Calculations on Ca2FeO3 in P-3m1 with r²SCAN+U yield a density of 4.11 g/cm³ and an energy above competing phases of 39 meV/atom.
With r2SCAN, we obtain for Cs3TlF6 in I4/mmm a density of 4.87 g/cm³, an energy above competing phases of 66 meV/atom and a cohesive energy of 3.52 eV/atom.
Calculations on tetragonal Ge3Ru2 with r2SCAN yield a density of 9.14 g/cm³, an energy above competing phases of 6 meV/atom and a cohesive energy of 5.17 eV/atom. Experiment gives Ge3Ru2 (orthorhombic, Pbcn) a density of 9.23 g/cm³.
Calculations on CsPdSb in P4/nmm, tetragonal with PBE yield a density of 4.54 g/cm³, an energy above competing phases of 38 meV/atom, a cohesive energy of 2.80 eV/atom and a states at Fermi level of 1.00 per eV per atom.
With r2SCAN, we obtain for CeNi5Si2Sn in Cmcm, orthorhombic a density of 7.52 g/cm³, a cohesive energy of 4.98 eV/atom and a states at Fermi level of 0.53 per eV per atom.
Calculations on double perovskite Ba2InO6Sb with r2SCAN yield a density of 7.08 g/cm³, an energy above competing phases of -73 meV/atom and a cohesive energy of 5.02 eV/atom. In experiments on Ba2InO6Sb (tetragonal), the density is 7.33 g/cm³.
Calculations on Sr2YbNbO6 in P21/c with r2SCAN yield a density of 6.45 g/cm³, an energy above competing phases of -42 meV/atom and a cohesive energy of 6.20 eV/atom.
Calculations on Sb4Y2Zn in I-4m2, tetragonal with r2SCAN yield a density of 6.51 g/cm³, an energy above competing phases of 81 meV/atom, a cohesive energy of 3.60 eV/atom and a states at Fermi level of 0.27 per eV per atom.
With r²SCAN+rVV10, we obtain for Bi2F17Na2Sc3 in P-1, triclinic a density of 4.22 g/cm³, an energy above competing phases of 65 meV/atom and a cohesive energy of 4.95 eV/atom.
With r2SCAN, we obtain for Fe3Pt in P4/mmm a density of 11.51 g/cm³, an energy above competing phases of 32 meV/atom, a cohesive energy of 5.09 eV/atom and a states at Fermi level of 0.55 per eV per atom.
Calculations on Ba2CrNbO6 in Fm-3m, cubic with r2SCAN yield a density of 6.56 g/cm³ and a cohesive energy of 6.16 eV/atom.
With HSEsol, we obtain for KPrS2 in R-3m, rhombohedral a density of 3.68 g/cm³ and an energy above competing phases of -146 meV/atom.